DFT results

* (110) Co3Pd surface in Pmmm, 8.3 Å film: PBEsol WF 5.1 eV
* (11-20) NbMo2CN2 surface in P3m1, 4.4 Å film: PBE WF 4.0 eV